| crystal | symmetry | system | method | remark | gallium-69 contact hyperfine constant [MHz] | dipolar hyperfine coupling T(⁶⁹Ga) (A∥ = A_iso + 2T) [MHz] |
|---|---|---|---|---|---|---|
| hexagonal gallium nitride | - | Ca–Be complex (CaGa–BeGa), charge -1, spin 1/2, about C1 symmetry, nucleus: Ga with 4 N at 1.94 to 1.96 Å, 4.46 Å from the atom with the most spin | r2SCAN on HSE06 geometries | the isotropic part lacks core polarization; in a test radical the isotropic part was over 25% off the all-electron value | 20.5 | 7.92 |
| β-Ga2O3 | C2/m | Ca on Ga's site next to Fe on Ga's site, charge +1, spin 3/2, on the Ga site with 6 O at a mean 2.00 Å and the Ga site with 6 O at a mean 2.00 Å, about C1 symmetry, nucleus: Ga with 6 O at 1.91 to 2.11 Å, 3.06 Å from the atom with the most spin | HSE06 | the ground state is unsure; the isotropic part lacks core polarization | 6.51 | 0.92 |